Formula & Space group & Theory & Result \\
\hline
rhombohedral ZnHfF$_{6}$ (zinc hafnium fluoride) & R$\bar{3}$ & PBE & calculated direct band gap 6.63 eV \\
tetragonal ReGaSi (rhenium gallium silicide) & P4/nmm & r2SCAN & volumetric mass density 11.56 g/cc; ΔE vs. competing phases -47 meV/atom; E$_{coh}$ 5.34 eV per atom \\
orthorhombic KY$_{2}$CuSe$_{4}$ (potassium yttrium copper selenide) & Cmcm & r2SCAN & ΔE$_{f}$ -1.8 eV per atom \\
Cs3AgPb4 & Pmmn & r2SCAN & mean atomic volume 46 Å³/atom \\